Computed values

MACE-MPA-0 (machine-learned potential) predicts that ordered Si0.5Ge0.5C (P4/mmm) has a GH of 136.6 GPa, a Young's modulus E in the Hill approximation of 329.3 GPa and a ΔE_mix vs. Fm-3m GeC and Fm-3m SiC of 47.37 meV per atom.